HSE12s gives SrYFe₂O₅ (P4/mmm) a density of states N(E) averaged over approximately E_F ± 0.2 eV of 0.051 states/eV per atom, a near-E_F spin polarization of -100 % and a maximum site-projected spin moment of 4.038 μ_B. DFT (r2SCAN) gives CuCoNiSn₂ (P3m1) a density of states N(E) averaged over approximately E_F ± 0.2 eV of 0.523 states/eV per atom. DFT (PBEsol) predicts that CuSb₂PtO₆ (R3) has a density of states N(E) averaged over approximately E_F ± 0.2 eV of 0.517 states/eV per atom. DFT (r2SCAN) predicts that Ti₅CN₄ (R-3m) has a density of states N(E) averaged over approximately E_F ± 0.2 eV of 0.387 states/eV per atom. DFT (r2SCAN) predicts that Au₂CdGeS₄ (Amm2) has a density of states N(E) averaged over approximately E_F ± 0.2 eV of 0.164 states/eV per atom. DFT (r2SCAN) gives Hf₃VC₃N (R3m) a density of states N(E) averaged over approximately E_F ± 0.2 eV of 0.197 states/eV per atom. DFT (r2SCAN) gives La₂PdAuO₆ (R-3) a density of states N(E) averaged over approximately E_F ± 0.2 eV of 0.353 states/eV per atom. LDA+SOC gives TiIrGe (P-6m2) a density of states N(E) averaged over approximately E_F ± 0.2 eV of 0.663 states/eV per atom and an average Fermi velocity of 4.147 10⁵ m/s. r2SCAN+rVV10 gives CoPd3 (P4/nmm) a density of states N(E) averaged over approximately E_F ± 0.2 eV of 1.136 states/eV per atom and a near-E_F spin polarization of -55.67 %. BEEF-vdW gives Ba3SiAlSn2 (Imm2) (on the lattice of Ba3GaAlSn2) a density of states N(E) averaged over approximately E_F ± 0.2 eV of 0.524 states/eV per atom. optB88-vdW gives URhAl (P-62m) (+2.25% uniaxial strain along [0001], other dimensions held) a density of states N(E) averaged over approximately E_F ± 0.2 eV of 1.601 states/eV per atom, a near-E_F spin polarization of 50.28 % and a maximum site-projected spin moment of 1.859 μ_B. As measured, unstrained URhAl (ZrNiAl type, P-62m) has an ordered moment of 0.94 μB (for U, polarized neutron diffraction). BEEF-vdW predicts that Ti₂Ni₄ZnAl (P-3m1) (-2.4% uniaxial strain along [1-100]) has a density of states N(E) averaged over approximately E_F ± 0.2 eV of 0.822 states/eV per atom, a strain energy per atom of 4.055 meV/atom and a uniaxial stress σ (positive in tension) of -3.893 GPa. DFT (r2SCAN) gives uranium trisilicide (Pm-3m) a density of states N(E) averaged over approximately E_F ± 0.2 eV of 0.677 states/eV per atom, an average Fermi velocity of 4.655 10⁵ m/s, an isotropic shear modulus μ (Hill approximation) of 103.6 GPa, a VRH Young's modulus of 248.2 GPa, a single-crystal elastic constant C11 of 248.8 GPa and a single-crystal elastic constant C12 of 81.31 GPa. HISS gives germanium selenide (P6₃/mmc) (-2.4% biaxial strain in the (10-10) plane) a density of states N(E) averaged over approximately E_F ± 0.2 eV of 0.027 states/eV per atom, a strain energy per atom of 9.661 meV/atom and a mean biaxial stress (tension positive) of -2.965 GPa. DFT (r2SCAN) gives La₂Au₆Al (P-3m1) (remark: doubtful) a density of states N(E) averaged over approximately E_F ± 0.2 eV of 0.394 states/eV per atom. DFT (r2SCAN) gives MoIr₃Pt₄ (I4/mmm) (on the lattice of MoCo3Pt4) a density of states N(E) averaged over approximately E_F ± 0.2 eV of 1.047 states/eV per atom. DFT-LDA gives U₂Ni₂In (P4/mbm) (+2.4% biaxial strain in the (001) plane) a density of states N(E) averaged over approximately E_F ± 0.2 eV of 2.326 states/eV per atom, a near-E_F spin polarization of 68.41 % and a maximum site-projected spin moment of 0.923 μ_B. OFR2 gives La₄GeTeSe₂ (I4/mmm) a density of states N(E) averaged over approximately E_F ± 0.2 eV of 0.422 states/eV per atom. DFT-LDA gives CoPtPd₂Si₅ (P3m1) a density of states N(E) averaged over approximately E_F ± 0.2 eV of 0.379 states/eV per atom. hybrid DFT (HSE06) predicts that Sc₄GeTe₃ (Pm-3m) (+2% biaxial strain in the (001) plane) has a density of states N(E) averaged over approximately E_F ± 0.2 eV of 0.310 states/eV per atom. DFT-LDA predicts that Pd₃CuO (Pm-3m) has a density of states N(E) averaged over approximately E_F ± 0.2 eV of 0.534 states/eV per atom. r2SCAN+D3(BJ) predicts that W₃Si₂ (P4/mbm) (on the lattice of Nb3Si2) has a density of states N(E) averaged over approximately E_F ± 0.2 eV of 0.608 states/eV per atom. AM05 gives AgW₃ (Fm-3m) a density of states N(E) averaged over approximately E_F ± 0.2 eV of 1.178 states/eV per atom. DFT (PBEsol) predicts that Ba₂Ga₇Sn (P-4m2) has a density of states N(E) averaged over approximately E_F ± 0.2 eV of 0.281 states/eV per atom.